Simulation summary

formula; symmetry; case; functional; remark; energy of formation [eV per atom]; experimental value
tantalum molybdenum tungsten nitride (Ta₂MoWN₄); #187; (2,2) superlattice; GGA-PBEsol; -; -0.86; -
PtPdTe₂Se₂; #6; -; optB88-vdW; -; -0.26; -
Hf₃Zr₃C₂N₂; #146; (1,1) superlattice; LDA; -; -1.25; -
cubic Laves phase CaAl₂; -; -; GGA-PBEsol; -; -0.34; formation enthalpy -100 kJ/mol
Hg₂Zn₂Se₂TeS; #156; (1,1) superlattice; rev-vdW-DF2; doubtful: it includes the strain energy of another functional's geometry; -0.37; -
Cd₃ZnS₂Te₂; #6; -; r²SCAN; doubtful: it includes the strain energy of another functional's geometry; -0.67; -
yttrium tantalum niobium oxide (Y₂TaNbO₈); #3; (1,1) superlattice; MACE-MPA-0 (machine-learned potential); -; -3.35; -
ZrWSn₂Se₄S₄; #12; (1,1) superlattice; LDA; -; -0.67; -